First-principles data

Formula, Case, Method, Remark, ΔE_tot w.r.t. the polar polymorph [meV per 5-atom cell]
"AlInSeTe₂ monolayer of the α-In₂Se₃ structure type, stacked Te-Al-Se-In-Te upward from the bottom", "reference: polar form with bottom tetrahedral metal, reversed-polarization form at its own equilibrium lattice constant", r2SCAN, not checked against measurements, 285.21
α-In₂Se₃-like monolayer In₂S₃, "at +2% biaxial strain, in a form with sixfold metals and the middle anion off-centre, on the polar form's lattice", LDA, not checked against measurements, 7.28
"GaInSSe₂ monolayer of the α-In₂Se₃ structure type, stacked Se-Ga-S-In-Se upward from the bottom", "polar AbBaC form in the polar form's cell, polar form meaning the one with the fourfold metal on the bottom side", LDA, not checked against measurements, 12.95
an α-In2Se3-type monolayer of Ga2S3, "in a form with both metals fourfold, on the polar form's lattice", r2SCAN+rVV10, not checked against measurements, 92.14
In₂SeTe₂ quintuple layer of α-In₂Se₃ type (Te-In-Te-In-Se from the top), "energy zero: polar form, fourfold metal down, structure: AbCaB, sixfold metals, middle anion centred, lattice relaxed for this structure", PBEsol, "not checked against measurements; rough, as the gap is nearly or fully closed; the gap closes away from the polar form, so it's sensitive to the k-mesh", -30.44
"AlGaSeTe₂ monolayer of the α-In₂Se₃ structure type, stacked Te-Al-Se-Ga-Te upward from the bottom", "relative to the fourfold-metal-below polar form, a polar AbBaC stacking on its own relaxed lattice", r2SCAN+rVV10, "not checked against measurements; the gap closes away from the polar form, so it's sensitive to the k-mesh; the polar form is unstable", 9.48
Ga₂S₂Se quintuple layer of α-In₂Se₃ type (Se-Ga-S-Ga-S from the top), "reference: polar form with bottom tetrahedral metal, reversed-polarization form at its own equilibrium lattice constant", r2SCAN, not checked against measurements, 27.96
Al₂Se₂Te quintuple layer of α-In₂Se₃ type (Te-Al-Se-Al-Se from the top), "polar AbBaC form in the polar form's cell, polar form meaning the one with the fourfold metal on the bottom side", PBEsol, "not checked against measurements; the gap closes away from the polar form, so it's sensitive to the k-mesh", 10.23
α-In₂Se₃-type monolayer of Al₂SeTe₂ (Te-Al-Se-Al-Te from the bottom), "in a form that is polar, but stacked as AbBaC, on its own relaxed lattice", LDA, "not checked against measurements; the gap closes away from the polar form, so it's sensitive to the k-mesh", 18.84
"AlGaSSe₂ monolayer of the α-In₂Se₃ structure type, stacked Se-Al-S-Ga-Se upward from the bottom", "energy zero: polar form, fourfold metal down, structure: AbCaB, sixfold metals, middle anion centred, lattice relaxed for this structure", r2SCAN, not checked against measurements; the polar form is unstable, 363.27
"AlInSe₂Te monolayer of the α-In₂Se₃ structure type, stacked Se-Al-Te-In-Se upward from the bottom", "relative to the fourfold-metal-below polar form, a polar AbBaC stacking on its own relaxed lattice", LDA, "not checked against measurements; rough, as the gap is nearly or fully closed; the gap closes away from the polar form, so it's sensitive to the k-mesh; the polar form is unstable", -14.84
α-In₂Se₃-like monolayer Ga₂Se₃, "at +2% biaxial strain, in a form with both metals fourfold, on the polar form's lattice", r2SCAN, not checked against measurements, -25.63